First-principles data

According to DFT-HSE06, titanium palladium silicide (TiPdSi) in P4/nmm has a calculated E_gap of 0.00 eV.
According to DFT-PBEsol, Na4CuI5 in R-3m has a hole effective mass (harmonic mean over directions) of 1.270 m₀.
According to DFT-PBEsol, Al6AsSb5 in Pmm2 (remark: doubtful) has a static dielectric constant of 13.3.
According to PET-OMat-S (machine-learned potential), PdNi3Ca2Ge2P2 in C2 has a VRH shear modulus G of 44.71 GPa, an E_VRH of 116.3 GPa, a VRH Poisson's ratio of 0.300, a longitudinal sound speed in the polycrystalline material of 5.177 km/s, a polycrystalline shear wave velocity of 2.766 km/s and an elastic-constant Debye temperature T_D of 363.6 K.
According to PET-MAD-S 1.6+D3(BJ) (machine-learned potential), W4S4Te3Se in Cm (-0.8% uniaxial strain along [010]) has a strain-induced change in total energy of 0.725 meV atom⁻¹ and a σ (uniaxial, tension positive) of -1.402 GPa.
At the DFT (LDA) level, InSiGe2C3N in Pm (on the lattice of GaSiGe2C3N) shows an effective mass of electrons of 0.38 m₀.
According to BLYP, δ′-NbN has a density of states N(E) averaged over approximately E_F ± 0.2 eV of 0.219 states/eV per atom and a ⟨v_F⟩ of 4.099 10⁵ m/s.
At the DFT-r2SCAN level, tungsten carbide (W2C) in P-31m (+1% biaxial strain in the (11-20) plane) shows a density of states N(E) averaged over approximately E_F ± 0.2 eV of 0.560 states/eV per atom, a strain-induced change in total energy of 4.662 meV atom⁻¹ and an average of the two in-plane principal stresses (tension taken as positive) of 5.986 GPa.
According to PET-OMAD-S (machine-learned potential), zirconium niobium molybdenum silicide (ZrNb2MoSi4) in R-3m (remark: without LO-TO splitting) has a highest optical phonon frequency at Γ of 386 1/cm.
According to OFR2, Ni3Ag2In intermetallic in C2 has a density of states N(E) averaged over approximately E_F ± 0.2 eV of 0.862 states/eV per atom.
According to DFT-PBEsol, Sn2Al3Ca3SbO14 in P321 has a ΔH_f of -2.47 eV atom⁻¹.
According to MACE-MPA-0 (machine-learned potential), titanium palladium nickel phosphide (Ti3Pd2Ni2P4) in Pm has a K_0 of 141 GPa.